Calculated properties

V_O–2H complex near the a-Al₂O₃/bixbyite In₂O₃(001) interface, 4.7 Å inside the bixbyite In₂O₃ layer, measured from interface 1 by r2SCAN (remark: one site in one model; the passivant doesn't stay bonded at the defect; not checked against measurements) -> passivation reaction energy with respect to H₂ molecules, with the Fermi level at midgap of bixbyite In₂O₃ (negative = exothermic) -1.31 eV
an O vacancy with added H near the interface of amorphous HfO2 on amorphous InGa3Zn2O8, 0.2 Å into the amorphous HfO2 from interface 1 by HISS (remark: one site in one model; includes a wider rearrangement of the stack; a lower structure may be missing; the passivant doesn't stay bonded at the defect; its depth differs with its charge; not checked against measurements) -> reaction energy for defect passivation using H₂ molecules as source or sink of atoms, Fermi level at the middle of the amorphous InGa₃Zn₂O₈ band gap (exothermic negative) -2.30 eV
W on Ga's site with added H near the interface of amorphous SiO2 on amorphous InGaZnO4, 6.1 Å into the amorphous InGaZnO4 from interface 1 by HSE06 (remark: one site in one model; includes a wider rearrangement of the stack; an unsure charge correction; the passivant doesn't stay bonded at the defect; not checked against measurements) -> reaction energy for defect passivation using H₂ molecules as source or sink of atoms, Fermi level at the middle of the amorphous InGaZnO₄ band gap (exothermic negative) -1.57 eV
an O vacancy with added H near the interface of amorphous Al2O3 on amorphous InGaZn4O7, 0.1 Å into the amorphous Al2O3 from interface 1 by HISS (remark: one site in one model; a nearby site is lower; a lower state of another sort isn't counted; a lower structure may be missing; the passivant doesn't stay bonded at the defect; includes a wider rearrangement of the stack; not checked against measurements) -> reaction energy for defect passivation using H₂ molecules as source or sink of atoms, Fermi level at the middle of the amorphous InGaZn₄O₇ band gap (exothermic negative) -1.03 eV
near-interfacial V_O defect with one H atom added, a-HfO₂ on a-In₃GaZn₂O₈, in the amorphous HfO₂, 0.8 Å away from interface 1 by r2SCAN (remark: one site in one model; the defect moves or rebonds away from this site; a lower structure may be missing; the passivant doesn't stay bonded at the defect; not checked against measurements) -> reaction energy for defect passivation using H₂ molecules as source or sink of atoms, Fermi level at the middle of the amorphous In₃GaZn₂O₈ band gap (exothermic negative) -0.69 eV
substitutional tungsten (W_In) with additional hydrogen near the a-Al₂O₃/a-In₃GaZn₂O₈ heterointerface, in the amorphous In₃GaZn₂O₈, 0.3 Å away from interface 1 by HSE06 (remark: one site in one model; not checked against measurements) -> reaction energy for defect passivation using H₂ molecules as source or sink of atoms, Fermi level at the middle of the amorphous In₃GaZn₂O₈ band gap (exothermic negative) -0.79 eV
extra H atom at the dangling bond of a Si atom bound to three C atoms near the interface of SiO₂ on the (0001) and (000-1) faces of 4H-SiC, at a depth of 0.8 Å in 4H-SiC, measured from interface 1 between its Si face (0001) and SiO₂ by HISS (remark: one site in one model; a lower structure may be missing; the same calculation in HSE06 missed its lab check) -> reaction energy ΔE for passivation with H₂ molecules as the atom reservoir (ΔE < 0 if exothermic, EF at midgap in 4H-SiC) -1.29 eV
Si dangling bond (backed by three Si) with added H near the interface of nitrided SiO2 on Si(001), 1.4 Å from interface 1 on the Si side by HSE06 (remark: one site in one model; a lower structure may be missing; this method missed its lab check) -> energy of the passivation reaction with respect to free H₂ molecules, for a Fermi level at the center of the Si bandgap (negative values exothermic) -1.20 eV